DFT results

In2CuSn (space group P4/mmm) by PET-OMat-S (machine-learned potential) -> lowest Γ-point phonon frequency excluding acoustic modes (imaginary reported as negative) -31.37 cm⁻¹
intermetallic BaMg₂Bi₂ (space group P3̄m1), +2.4% uniaxial strain along [0001] by PET-OMat-S (machine-learned potential) -> lowest Γ-point phonon frequency excluding acoustic modes (imaginary reported as negative) 46.25 cm⁻¹
antifluorite magnesium plumbide, +3% uniaxial strain along [001] by PW91 -> lowest Γ-point phonon frequency excluding acoustic modes (imaginary reported as negative) 152.7 cm⁻¹
β-indium monoselenide, -4.5% biaxial strain in the (0001) plane, other dimensions held by r²SCAN+D3(BJ)-ATM -> lowest Γ-point phonon frequency excluding acoustic modes (imaginary reported as negative) 19.66 cm⁻¹